Calculated properties

We ran r2SCAN on the recoil ejection of TiCl from the surface of bare TiN(100) + 5.6 Cl/nm² (TiCl recoiling as a unit along the outward normal, bound to the surface by 5 Ti–N bonds, its Ti initially 2.25 Å below the uppermost atom, 0.71 nm² supercell at 0 K) and found that its average Ti-N bond length to the surface before the kick is 2.16 Å, its intragroup Ti-Cl bond length before the kick is 2.25 Å, its sum of Bader charges over the group's atoms prior to recoil is 1.36 e, its net atomic charge from Bader analysis of the Ti atom about to be kicked is 1.93 e and its average Bader charge on the bonded N neighbours prior to recoil is -1.67 e.
When one Si atom on free-standing monolayer h-BN with a nearest-neighbour vacancy pair is calculated with rev-vdW-DF2 on r2SCAN+rVV10 geometries (remark: r2SCAN+rVV10 missed the one such barrier measured; a trap on the path costs more to leave; only between two bound sites, not for getting free; leaving the opening costs more; partly strain, at r2SCAN+rVV10's lattice constant), the permeation barrier across the sheet relative to the landing site is 0.28 eV.
We ran rev-vdW-DF2 on ferromagnetic Co(0001) with one Co atom at a depth of 4.0 Å replaced by H (H at the vacancy edge, cost of creating the vacancy included) (remark: this method missed its lab check on pure metals) and found that its substitutional formation energy of H on the Co site relative to ½ H2(g) and ferromagnetic bulk Co is 1.84 eV.
When the reaction SiH(CH3)3* → Si(CH3)3* + H* on Ru(0001) precovered with 2.5 acac per nm² (1.59 nm² cell, acac: acetylacetonate) is calculated with harmonic transition-state theory on rev-vdW-DF2 (remark: this method missed its lab check on clean surfaces' barriers; the barrier may be far too high, as the top wasn't joined to the reactant; no saddle, as the path falls straight to the products; may be too fast, as any rise to the separated fragments isn't counted), the log10 of the forward rate coefficient in s⁻¹ at 200 °C is 7.3, the log10 of the forward rate coefficient in s⁻¹ at 300 °C is 8.0 and the log10 of the forward rate coefficient in s⁻¹ at 400 °C is 8.5.
When a surface Al atom (bonded to 3 N, and to Cl of the adsorbate; 0.1 Å above the adsorbate-free surface's top heavy atom) beside reacted Cl2 (split into Cl (on Al) and Cl (on N)) on bare AlN(10-10) (coverage 1.08 per nm²) is calculated with r2SCAN on r2SCAN+rVV10 geometries (remark: other products may be lower), the ground-state Bader charge of Al is 2.40 e and the Bader charge on core-ionised Al, counting the hole's positive charge is 2.65 e.
When a perovskite-type SrTiO3/SrZrO3 superlattice with (001) interfaces (1+3 cation planes per period, relaxed, P1c1, pseudocubic a ≤ b, single-domain at 0 K, no strain relaxation under field) is calculated with LDA (remark: not checked against measurements; the cell is polar, so this may be a frozen ferroelectric's response; omits the quantum motion that keeps real SrTiO3 non-polar), the ε_r (E ⊥ layers, between ±1 MV/cm) is 46.0, the ΔP at 1 MV/cm normal to the layers, stiffer sense is 3.97 μC cm⁻², the energy density stored at 1 MV/cm normal to the layers, in the stiffer sense is 1.98 J/cm³, the ΔP at 1 MV/cm normal to the layers, softer sense is 4.01 μC cm⁻² and the stored energy density at 1 MV/cm applied perpendicular to the layers, softer field sense is 2.01 J/cm³.
When a Ga atom (bonded to 4 O at 1.80 to 1.90 Å) (the lower in coupling of 2 such) in amorphous Ga-Zn oxide (Ga:Zn = 2:1) (defect-free, quenched sample 5) is calculated with HSE06 on r2SCAN geometries (remark: such values missed their lab check; a learned potential made the glass), the nuclear quadrupole coupling constant C_Q of ⁷¹Ga is 20.8 MHz.
We ran HSE06 on r2SCAN+rVV10 geometries on antipolar orthorhombic (Pbca) HfO2 with Ba on 6.25% of the cation sites and Mo on 6.25% of the cation sites (stress-free, one quasi-random Hf28Ba2Mo2O64 cell) (remark: not checked against measurements) and found that its relative energy with respect to the ferroelectric Pca2_1 phase is 1.4 meV per formula unit.
We ran r2SCAN on an O atom (bonded to 4 In; 3.70 Å from the defect) at an O vacancy holding two H (charge 0; as two H on metals; the missing O was bonded to 3 In; nearest metals In at 2.0 Å, In at 2.1 Å, In at 2.2 Å, In at 3.3 Å and Zn at 3.3 Å) in amorphous In-Zn mixed oxide with a molar In-to-Zn ratio of 5:1 (remark: not checked against measurements; a learned potential made the glass; with the core hole its sign may differ) and found that its initial-state oxygen 1s core-electron binding energy minus its mean value in the film without defects is 0.03 eV and its initial-state ΔBE(O 1s) vs. the same atom without the defect is -0.30 eV.
We ran HSE06-D3(BJ)//r2SCAN+rVV10 with a CCSD(T) cluster correction on the reaction B(C2H5)2* → BH(C2H5)* + C2H4(g) (β-hydride elimination; the group's β H atom goes to the B atom that bore the alkyl) at the two atoms of one dimer (Si-B(C2H5)2 and Si-H) on otherwise H-covered Si(001)-2×1 (2.36 nm² cell) (remark: not checked against measurements; a lower path may exist; no saddle was found) and found that its energy barrier is 1.59 eV.
When the bound C–vacancy pair, with the vacancy on the Si site, in VSi2 (space group P6222, no. 180) (C uptake from CH4 with H2 evolution, at a site bordered by 5 Si and 5 V, counting the cost of creating the vacancy by moving one Si to its elemental phase) is calculated with r2SCAN+rVV10 on rescaled r2SCAN geometries (remark: not checked against measurements), the heat of solution without zero-point correction is 4.47 eV and the solution energy with zero-point vibrational energy (ZPVE) evaluated at the r2SCAN level is 3.85 eV.
When CH3C* → CH3* + C* on the (101) facet of θ-CuAl2, Al/Cu-terminated is calculated with harmonic transition-state theory on rev-vdW-DF2 (remark: this method missed its lab check on barriers; the surface itself rearranges; a lower minimum than the products' lies just after the saddle), the log₁₀(k_−1/s⁻¹), reverse step, per site with θ = 1 for each reacting adsorbate, T = 300 °C is -0.6.
When a Co atom (in C3CoO3; bonded to 3 C, and to 2 Si and Ti of the surface) of reacted Co(CO)3(NO) (split into C3CoO3 (on Si and Ti), N (on Si and Ti) and O (on Si and Ti)) on bare C54-TiSi2(001) (coverage 0.64 per nm²) is calculated with RPBE ΔSCF on r2SCAN+rVV10 geometries (remark: not checked against measurements; the thin slab distorts; the surface is metastable, as it has a lower form; other products may be lower; less sure for a transition metal in a compound), the Co 2p3/2 CLS after adding the surface's pre-adsorption work function (ref. Co bonded to N and 3 C in Co(CO)3(NO) gas) is -3.94 eV.
When a short-circuited SrRuO3/BaTiO3/SrRuO3 (001) capacitor with a tetragonal P4mm film and RuO2-terminated electrodes (17 cation planes thick, ending in BaO, cubic perovskite SrRuO3 strained to fit the film, abrupt single-domain model, with La in place of all the outermost cations at its top interface, polarized away from the top interface, reached by spontaneous reversal from the opposite polarity) is calculated with LDA on r2SCAN+rVV10 geometries (remark: not checked against measurements; sensitive to spin; a band edge is near the Fermi level in r2SCAN+rVV10, so carriers may spill into the film; sensitive to spin in the reference capacitor), the shift of the top interface's electron barrier from the stoichiometric interface's (with the stoichiometric capacitor polarized the opposite way) is 0.11 eV.
We ran PW6B95-D3(BJ)//ωB97X-D3(BJ) on the gas-phase abstraction Co(Me-amd)2 + CH3 → Co(CH3NC(CH2)NCH3)(Me-amd) + CH4 (Me-amd: N,N'-dimethylacetamidinate) (remark: the same calculation in ωB97M-V missed its lab check on activation energies) and found that its activation enthalpy at 298 K (from separated reactants, quintet path) is 33.9 kJ/mol.
We ran r2SCAN+rVV10 on rev-vdW-DF2 geometries on an ordered monolayer of the phosphonic acid C6H7O3P (R-PO(OH)2 → RPO3H* + ½ H2, R = phenyl) on adsorbate-free Rh(111) surface (areal density 4.6 nm⁻², 2-molecule supercell) (remark: not checked against measurements) and found that its grafting energy per molecule from the vapour onto the ungrafted surface (favourable when negative) is -2.11 eV and its work function of the bare surface is 5.25 eV.
When an O atom (bonded to 1 In and 2 Ga; 2.94 Å from the defect) at an O vacancy (charge +2; the missing O was bonded to 1 In and 2 Ga; nearest metals Ga at 2.2 Å, Ga at 2.4 Å, Ga at 2.8 Å, Ga at 2.8 Å and In at 2.9 Å) in amorphous In-Ga mixed oxide with a molar In-to-Ga ratio of 1:5 is calculated with HSE06 on r2SCAN geometries (remark: such values missed their lab check; a learned potential made the glass), the C_Q(¹⁷O) is 7.28 MHz.
We ran TASK on r2SCAN geometries on the Ia-3 phase of In2O3 with chlorine incorporated at 1.04% of its oxygen sites (4.8×10²⁰ dopants per cm³) (neutral dopants in a periodic supercell, undoped r2SCAN lattice parameters, without SOC) (remark: the same calculation in HSE06 missed its lab check) and found that its calculated doping-induced change in the separation of the host-like conduction and valence band edges is -0.014 eV.
When a C atom (in C6H17HfN2S; bonded to 3 H and C; one of 2 alike) of the adsorbed product of the step O-Hf(NEtMe)3* + H2S → O-Hf(NEtMe)2(SH)* + HNEtMe (earlier: Hf(NEtMe)4 binds at O-H and loses NEtMe as HNEtMe) on α-cristobalite SiO2(101) with 4.9 single silanols per nm² (coverage 0.61 per nm²) is calculated with r2SCAN ΔSCF on r2SCAN+rVV10 geometries (remark: its lab check passed, but had no case like this; the product may have lower forms), the C 1s core-level binding energy (CLBE, from the surface's pre-adsorption vacuum level, aligned to one measured peak) is 289.69 eV.
When wurtzite Al0.75Sc0.25N with Ca on 2.08% of the cation sites and Si on 2.08% of the cation sites (stress-free, one quasi-random Al34Sc12SiCaN48 cell, uniform polarization reversal through the layered hexagonal structure) is calculated with HSE06 on r2SCAN+rVV10 geometries, the calculated electronic band gap (at the transition state) is 3.22 eV.
When the recoil ejection of HfF from the surface of initially bare amorphous HfO2, then modified (O replaced by 2 F: 2.5 per nm²) (kick along the outward normal to the group HfF as a whole with ligands that it shared with its neighbours, which has 3 Hf-O, 3 Hf-F and 1 F-Hf bonds to the surface and whose Hf lies 2.83 Å below the highest atom, 1.19 nm² cell at 0 K, one trajectory after a recoil of 17.96 eV) is calculated with r2SCAN molecular dynamics (remark: may be off, as the trajectory didn't conserve energy well; a learned potential made the glass), the HfF4 exit angle relative to the normal as it clears the surface is 18 degrees, the in-plane translational energy of HfF4 on leaving the surface is 0.12 eV, the rovibrational kinetic energy of HfF4 as it clears the surface is 2.73 eV, the slab KE as the HfF4 fragment clears the surface is 3.46 eV and the maximum substrate atom displacement at the moment of HfF4 escape is 0.83 Å.
We ran RPBE//rev-vdW-DF2 on the surface reaction IrCl(CO)3* + H* → Ir(CO)3* + HCl* on an Al/Ir-terminated IrAl(110) slab precovered with 7.8 H adatoms per nm² (surface cell area 1.02 nm²) (remark: the layer rearranges into a higher form than its reference, and a lower one may exist; the clean surface's value is doubtful) and found that its ΔE_a,app (covered − clean), with gas-phase reference states is 0.50 eV.
We ran HSE06-D3(BJ)//r2SCAN+rVV10 on the etch step (*Ge)2GeBr2 + F(g) → (*Ge)GeBr2F + *Ge• (F• breaking the Ge-Ge back bond; once the site has reacted with 1 Br2) on Ge(111) with one Br bonded to every outermost Ge atom (1.25 nm² surface cell) (remark: not checked against measurements; an adsorbed atom starts beneath the surface; includes the strain of a crowded layer; other bonds change too) and found that its reaction energy relative to the separated reactants is -4.73 eV.
When ZnEt2 adsorbed on zinc-blende ZnS(110), with one H2S for each top Zn, a third of them split into SH and H (0.82 intact molecules per nm²) is calculated with r2SCAN+rVV10, the substrate deformation energy E_def,sub is 0.02 eV, the adsorbate distortion energy is 0.05 eV, the interaction energy (E_int) of the distorted fragments, adsorbate and surface is -0.81 eV and the nonlocal correlation contribution to the adsorption energy (dispersion) is -0.37 eV.